r2SCAN+rVV10 with HSE06 band edges predicts that Cr on Pt's site in Rb2Pt3S4 (space group Fmmm) (site 8e at 0.25 0.25 0) (remark: further charges may be stable) has an emission width at 300 K (electron capture at charge +1) of 0.29 eV.

r2SCAN with HSE06 band edges predicts that an O vacancy (V_{O}) in scandium tantalate (space group Pnc2) (Wyckoff position 4c at (0.19, 0.21, 0.29)) (remark: further charges may be stable) has an emission width at 300 K (hole capture at charge +1) of 0.65 eV.

r2SCAN with HSE06 band edges gives F replacing Se (F_{Se}) in kesterite Ag2ZnGeSe4 an emission width at 300 K (hole capture at charge -1) of 0.25 eV.

hybrid DFT (HSE06) gives interstitial Ti in zinc-blende CdTe (space group F-43m) (remark: further charges may be stable) an emission width at 300 K (hole capture at charge +1) of 0.25 eV.

r2SCAN with HSE06 band edges predicts that a Sn-on-Bi antisite defect (Sn_{Bi}) in Bi12SnO20 (bismuth tin oxide) (space group I23) has an emission width at 300 K (hole capture at charge -1) of 0.56 eV.

DD-RSH-CAM gives Al replacing Ti (Al_{Ti}) in rutile (titanium dioxide) an emission width at 300 K (electron capture at charge 0) of 0.80 eV.

r2SCAN with HSE06 band edges predicts that Na vacancy in Na3BP2 (space group P21/c) (site 4e at 0.22 0.03 0.39) (remark: further charges may be stable) has an emission width at 300 K (electron capture at charge 0) of 0.36 eV.

r2SCAN with HSE06 band edges gives Bi on Y's site in YBiO3 (space group R3c) (remark: further charges may be stable) an emission width at 300 K (electron capture at charge +2) of 0.73 eV.